Calculated properties

Formula & Symmetry & Case & Theory & Remark & Surface energy [J/m2] \\
\hline
lithium azide (LiN3) & C2/m, No. 12 & (010)-oriented surface, d_slab = 11.5 Å & PET-OMat-S (machine-learned potential) & - & 0.1 \\
MgScIr2Ga2 & P-3m1, No. 164 & (11-20)-oriented surface, d_slab = 4.3 Å & HSE06 & doubtful: it includes the strain energy of another functional's geometry & 1.6 \\